Simulation summary

TiSn2GeO8 in No. 2 | rigid-ion Morse (force field) | energy of mixing from Sn3GeO8 and Ti3GeO8 in the C2/m structure 0.025 meV/atom
Ti2SnGeO8 in No. 2 | SCAN (remark: doubtful: it includes the strain energy of another functional's geometry) | energy of mixing from Sn3GeO8 and Ti3GeO8 in the C2/m structure 25.62 meV/atom